When Mg3Be4CO2N2 (#166) is calculated with r²SCAN, the net magnetic moment is 0.00 μB/atom.
We ran r2SCAN+U on La2Cu2Tc3O10 (#14) and found that its volume is 13.0 Å³/atom.
When NbVO5 (I-4) is calculated with r²SCAN, the net magnetic moment is 0.00 μB/atom.
When tetragonal SrMoO4 is calculated with r²SCAN, the density is 4.69 g/cm³, the energy above competing phases is -256 meV/atom and the cohesive energy is 5.90 eV/atom. In experiments on it, the density is 4.662 g/cm³ (scheelite).
We ran r²SCAN on Fe5Pd (Cmme) and found that its density is 8.55 g/cm³, its energy above competing phases is 51 meV/atom, its cohesive energy is 4.57 eV/atom and its states at Fermi level is 0.64 per eV per atom.
We ran r²SCAN on AlTi3O6 (#9) and found that its volume is 10.1 Å³/atom.
We ran r2SCAN+U on the (10-1) surface of Mn3TiTc2O9 (Cc) (remark: may be polar) and found that its surface energy is 1.48 J/m2.
When La12Cu5Si3BSe12S16 (P1) is calculated with HSE06, the calculated least direct gap is 2.57 eV.
We ran r2SCAN+U on BaV10O17 (#15) and found that its volume is 10.8 Å³/atom.
We ran r2SCAN+rVV10 on Tm2GeTe4 (#3) and found that its density is 6.98 g/cm³ and its energy above competing phases is 41 meV/atom.
We ran r²SCAN on Nb2O3 (P4/m) (along: 0 0 1) and found that its ideal tensile strength along c is 56.5 GPa and its tensile strain at the peak stress is 20 %.
When WO2 (#60) is calculated with r2SCAN+U, the bulk modulus is 243 GPa.
We ran r²SCAN on VTlH (#11) and found that its largest atomic moment is 1.52 μB, its magnetisation is 0.00 T and its size of the spin polarisation at Fermi level is 0.00 %.
When HfV2 (#141) is calculated with r²SCAN, the shear modulus is 35 GPa and the Young's modulus is 96 GPa.
When ZnNi3O4 (#139) is calculated with r2SCAN+U, the largest atomic moment is 1.66 μB, the magnetisation is 0.00 T and the lead of parallel spins over the best other order is -104 meV per magnetic atom.
When BiCl (#164) is calculated with HSE06 with spin-orbit coupling, the calculated band gap is 0.91 eV.
When YBiCo2Se5 (#8) is calculated with r2SCAN+rVV10, the density is 5.76 g/cm³, the energy above competing phases is 95 meV/atom and the cohesive energy is 4.15 eV/atom.
We ran r2SCAN+rVV10 on B2O3 (#43) and found that its formation energy is -2.53 eV/atom. When B2O3 (phase not stated) is measured, the formation enthalpy is -1263.6 kJ/mol, or -2.6193 eV/atom (298 K).
When Ti3CrC (#221) is calculated with r²SCAN, the volume is 14.8 Å³/atom.
When GaHf3N5 (#12) is calculated with r²SCAN, the calculated least direct gap is 1.22 eV.
When NiIrCl5 (#71) is calculated with r2SCAN+U+rVV10, the volume is 27.3 Å³/atom.
When CuVF4 (#1) is calculated with r2SCAN+U, the density is 4.20 g/cm³, the energy above competing phases is 53 meV/atom and the states at Fermi level is 0.16 per eV per atom.
We ran r²SCAN on Ti4MnInGaAl (Pmmm) and found that its net magnetic moment is 0.06 μB/atom.
When Al2Sn2O5 (#4) is calculated with r2SCAN+rVV10, the volume is 12.9 Å³/atom.
When Zr2TaFe6 (#164) (double counting: fixed, bands: r2scan, kelvin: 600) is calculated with r2SCAN+DMFT at 600 K with a fixed double counting, the magnetic ions' share of the states at the poorer edge of the gap by DMFT, taken as 0 if there is no gap or a wide band sets it is 0.00 %.
When P2O5 (#5) is calculated with B3LYP, the net magnetic moment is 0.00 μB/atom.
We ran r2SCAN+rVV10 on the RbHg2Cd2As3(012) surface (#47) and found that its surface energy is 0.32 J/m2.
When Li2Fe3Al3Zr2Ti2O18 (#150) is calculated with r²SCAN, the net magnetic moment is 0.00 μB/atom.
When NbAs2 (C2/m) (compare: mixture) is calculated with LDA against the same mixture relaxed again, the energy in LDA above the mixture of its competing phases is -89 meV per atom.
We ran r²SCAN on the Fe4Ru3Pd(20-21) surface (#187) and found that its surface energy is 2.34 J/m2.
When Ga(CO3)F (#87) is calculated with r2SCAN+rVV10, the formation energy is -1.92 eV/atom.
We ran r2SCAN+U on GaAlGeO5 (#10) (ISPIN = 1) and found that its formation energy is -2.46 eV/atom.